Simulation summary

## 2H-WS2 in #194, carbon–carbon defect pair (CS–CS), 2H polytype, experimental lattice constants, charge state -2
r²SCAN results
remark: such values missed their lab check, which had only other elements
W 4f ΔBE (initial state, defective minus perfect crystal, 3-atom average at 1.8 Å from the defect center): -1.42 eV
S 2p ΔBE (initial state, defective minus perfect crystal, 11-atom average at 3.5 Å from the defect center): -1.01 eV

## 2H-WSe2 in P63/mmc, O on Se's site next to a vacancy of Se, 2H polytype, at the measured lattice, charge 0
r²SCAN results
remark: such values missed their lab check, which had only other elements
W 4f ΔBE (initial state, defective minus perfect crystal, 3-atom average at 1.7 Å from the defect center): 0.25 eV
Se 3d ΔBE (initial state, defective minus perfect crystal, 6-atom average at 3.5 Å from the defect center): 0.03 eV
Se 3d ΔBE (initial state, defective minus perfect crystal, 6-atom average at 3.7 Å from the defect center): 0.08 eV